{"compound": "amorphous In2O3", "system": "In atom (bonded to 5 O at 2.06 to 2.26 Å), defect-free, quenched sample 5", "method": "DFT (r2SCAN)", "remark": "such values missed their lab check, which had only other elements; a learned potential made the glass", "¹¹⁵In C_Q [MHz]": 125, "electric field gradient asymmetry parameter": 0.62}